Crystal  Space group  Theory  Formation energy [eV per atom]  experiment
Y$_{6}$AlSi$_{2}$  Immm  r²SCAN  -0.57  -
Cu$_{2}$AlS$_{3}$  Cc  r2SCAN+rVV10  -0.74  -
Ba$_{4}$P$_{2}$O  Pbca  r2SCAN+rVV10  -1.72  -
Ca$_{3}$Rh$_{2}$Bi$_{3}$  Cmcm  PBEsol  -0.64  -
ZnSc$_{2}$O$_{4}$  Fd$\bar{3}$m  HSEsol  -3.16  -
TmNi6Si4  P-6m2, hexagonal  r²SCAN  -0.69  -
strontium titanate  Amm2  r²SCAN  -3.45  SrTiO3 (Pm-3m): formation enthalpy -400.9 kcal/mol (298 K)
BaSe2S  P21  r²SCAN  -1.26  -
Fe7Ge3  C2/m  r²SCAN  -0.01  -
Mg$_{5}$FeRh$_{6}$  P4/mmm  r²SCAN  -0.45  -
magnesium dodecaboride  Fm$\bar{3}$m  r²SCAN  -0.01  MgB12 (phase not stated): formation enthalpy -221.8 kJ/mol (298 K)
platinum digermanide  Pnnm  PBEsol  -0.38  -
K2ZnSnTe4  I-42m  r2SCAN+rVV10  -0.77  -
Mg$_{7}$Au$_{2}$Sn  I4/mmm  r²SCAN  -0.36  -
RbCrV$_{2}$O$_{7}$  P2$_{1}$/c  r2SCAN+U  -2.41  -
Mn$_{5}$O$_{8}$  C2/m  r2SCAN+rVV10  -2.12  -
Mg$_{3}$HfPt$_{4}$  Pmma  r²SCAN  -1.00  -
Mg$_{3}$SeS$_{2}$  Immm  r2SCAN+rVV10  -1.61  -
Zr$_{2}$BS  R$\bar{3}$m  r²SCAN  -1.36  -
YMn2Ge2  I4/mmm, tetragonal  r²SCAN  -0.59  -
La3Ga5O12  Ia-3d  r2SCANh  -2.78  -
ScAg5  P-62m  r²SCAN  -0.10  -
Tc$_{3}$Al$_{2}$  P4/nmm  r²SCAN  -0.45  -
scandium aluminate  R3c  r²SCAN  -3.54  -
Cs2NaNbSe4  Fddd  r2SCAN+rVV10  -1.29  -
InAlTe$_{2}$  I4/mcm  HSE06  -0.48  -
Au4In3Pb3  P3m1  r²SCAN  -0.19  -
Pt$_{3}$Se$_{4}$  P2/m  r²SCAN  -0.24  -
Sc$_{5}$Tl$_{4}$  P6$_{3}$/mcm  r²SCAN  -0.37  -
Ti$_{6}$SiN$_{4}$  Cmcm  r²SCAN  -1.62  -
Sc2SnTe4  Pnma  r2SCAN+rVV10  -1.07  -
Zn4Ga2O7  P63/mmc  r²SCAN  -1.78  -